Calculated properties

Formula & Symmetry & Theory & net magnetization [μ_B/atom] \\
\hline
cubic La$_{4}$Si$_{3}$ & I-43d, #220 & HSE06 & 0.00 \\